Simulation summary

Q: What does PET-OMat-S (machine-learned potential) give for an orthorhombic Ag2CuSn(100) slab (Pmmn, No. 59) (4.6 Å thick)?
A: The specific surface energy is 0.64 J/m².

Q: What does SevenNet-0 (machine-learned potential) give for the (11-20) surface of Ta4C2SbAs (P-6m2) (6.6 Å film)?
A: The specific surface energy is 1.60 J/m².

Task: estimate the hybrid DFT (HSE06) result for a tetragonal ZrWO4(110) slab (I4_1/amd, No. 141) (7.0 Å thick) (remark: doubtful: it includes the strain energy of another functional's geometry).
Answer: specific surface energy 1.12 J/m²

Task: estimate the DFT (PBEsol) result for a monoclinic Lu2Zr2O7(110) slab (C2/m, No. 12) (10.9 Å thick).
Answer: specific surface energy 1.23 J/m²

Q: What does HSE03+SOC give for a rhombohedral In3Te(11-20) slab (R-3m, No. 166) (8.2 Å thick) (remark: doubtful: it includes the strain energy of another functional's geometry)?
A: The specific surface energy is 0.28 J/m².

Q: What does DFT (PBEsol) give for a tetragonal Ti5RhSb2(101) slab (I4/mcm, No. 140) (11.5 Å thick)?
A: The specific surface energy is 1.74 J/m².

Task: estimate the DFT (PBEsol) result for an orthorhombic Pb5Se3Te2(010) slab (Immm, No. 71) (6.3 Å thick).
Answer: specific surface energy 0.17 J/m²

Task: estimate the DFT (r2SCAN) result for a monoclinic Na2IrO4(001) slab (C2/m, No. 12) (10.4 Å thick).
Answer: specific surface energy 0.43 J/m²

Task: estimate the r²SCAN+D3(BJ) result for the (001) surface of Cu3Nb2O8 (P-1) (17.3 Å film) (remark: not the ground state; doubtful: it includes the strain energy of another functional's geometry).
Answer: specific surface energy 1.24 J/m²

Q: What does DFT (PBEsol) give for a tetragonal Hf4ZrCo5(110) slab (P4/mmm, No. 123) (6.6 Å thick)?
A: The specific surface energy is 1.88 J/m².

Q: What does DFT (PBEsol) give for a tetragonal Fe4Pt(110) slab (I4/m, No. 87) (9.2 Å thick)?
A: The specific surface energy is 2.96 J/m².

Task: estimate the DFT (r2SCAN) result for a rhombohedral SrCu2Sn(11-20) slab (R-3m, No. 166) (4.4 Å thick).
Answer: specific surface energy 0.84 J/m²

Q: What does BLYP give for the (110) surface of MgTiCuIn (P4mm) (10.7 Å film) (remark: doubtful: it includes the strain energy of another functional's geometry)?
A: The specific surface energy is 0.63 J/m².

Q: What does DFT (PBEsol) give for the (11-20) surface of NaLi2LaP2 (P-3m1) (10.7 Å film)?
A: The specific surface energy is 0.95 J/m².

Q: What does DFT (r2SCAN) give for a L10 VIr(101) slab (P4/mmm, No. 123) (8.7 Å thick)?
A: The specific surface energy is 2.43 J/m².

Task: estimate the HISS+SOC result for a rhombohedral HgAsP(11-20) slab (R3m, No. 160) (5.2 Å thick) (remark: doubtful: it includes the strain energy of another functional's geometry).
Answer: specific surface energy 0.34 J/m²